{"formula": "Zn5S3Se2", "sg": "R3m", "case": "(11-20) surface, 5.8 Å film", "xc": "DFT-PBEsol", "ionization energy [eV]": 6.01}
{"formula": "GeNiSi", "case": "(110) film, around 8 angstroms thick, outermost silicon swapped out for vanadium", "xc": "DFT-PBEsol", "N(E) within ~0.2 eV of EF [states/eV per atom]": 0.607, "spin polarization near the Fermi level [%]": 29.74, "maximum local spin moment [Bohr magnetons]": 1.591}
{"formula": "rock-salt magnesium selenide", "case": "(110) surface, film 9.7 angstroms in thickness", "xc": "PET-MAD-S 1.6 (machine-learned potential)", "surface energy [J/m2]": 0.90}
{"formula": "monoclinic ZnMg4O5", "sg": "C2/m, monoclinic", "case": "(100) surface, film 4.3 angstroms in thickness", "xc": "r²SCAN+rVV10", "remark": "doubtful: it includes the strain energy of another functional's geometry", "surface energy [J/m2]": 3.39}
{"formula": "orthorhombic AlIn2Sb2As", "sg": "Imm2, orthorhombic", "case": "(100) surface, film 6.6 angstroms in thickness", "xc": "r²SCAN+D3(BJ)", "calculated band gap [eV]": 0.34}
{"formula": "trigonal AlGaIn2O4", "sg": "P-3m1, trigonal", "case": "neutral missing Ga atom, 32-atom simulation cell", "xc": "DFT-PBEsol", "remark": "doubtful: the moment doesn't fit the electron count, so bands are partly filled on this k-mesh", "calculated occupied-unoccupied gap [eV]": 0.000}
{"formula": "trigonal AlGaNAs", "sg": "P3m1, trigonal", "case": "(11-20) surface, film 10.6 angstroms in thickness", "xc": "PBEsol+D3(BJ)", "remark": "doubtful: it includes the strain energy of another functional's geometry", "surface energy [J/m2]": 0.25}
{"formula": "monoclinic Sb4SeTe5", "sg": "Cm, monoclinic", "case": "(010) surface, film 8.5 angstroms in thickness", "xc": "PBE+D3(BJ)", "remark": "doubtful: it includes the strain energy of another functional's geometry", "surface energy [J/m2]": 0.57}
{"formula": "Zr2Ag", "sg": "I4/mmm", "case": "(001) surface, 11.9 Å film", "xc": "DFT (r2SCAN)", "work function [eV]": 3.74}
{"formula": "monoclinic PtNi", "sg": "C2/m, monoclinic", "xc": "DFT-PBE", "lattice parameter along the a axis [Å]": 3.843, "lattice parameter b [Å]": 3.845, "lattice constant c [Å]": 3.626, "calculated density [g/cm^3]": 15.73, "average nearest-neighbor distance [Å]": 2.641, "average bond length from Pt to its 12 closest atoms [Å]": 2.667}
{"formula": "ThCr2Si2-type Pd2LaAs2", "case": "(100) surface, film 10.6 angstroms in thickness", "xc": "DFT-PBE", "N(E) within ~0.2 eV of EF [states/eV per atom]": 0.380}
{"formula": "kyanite (Al2SiO5)", "case": "Ga substitutional on Al (site 2 of 4), 1 out of 8", "xc": "DFT (r2SCAN)", "lattice parameter along the a axis [Å]": 5.598, "lattice parameter b [Å]": 7.150, "lattice constant c [Å]": 7.877, "average distance from the dopant site to its 6 nearest neighbors [Å]": 1.976, "volumetric strain based on volume per atom [%]": 1.230}
{"formula": "orthorhombic silicon dioxide (SiO2)", "sg": "Ima2, orthorhombic", "case": "neutral missing Si atom, 36-atom simulation cell", "xc": "DFT-PBEsol", "average nearest-neighbor outward relaxation at the defect site [Å]": -0.138, "max. displacement of host atoms [Å]": 0.548}
{"formula": "GeCrTe3", "sg": "R-3", "case": "sheet, 2 layers", "xc": "DFT-PBEsol", "ionization energy [eV]": 4.90}
{"formula": "C15 CaPd2", "sg": "Fd-3m", "case": "Hf substituting for Ca, 12.5% Hf", "xc": "DFT-PBE", "N(E) within ~0.4 eV of EF [states/eV per atom]": 0.557}
{"formula": "layered alpha-lithium aluminum oxide", "xc": "HSE06@PBE", "calculated band gap [eV]": 8.32}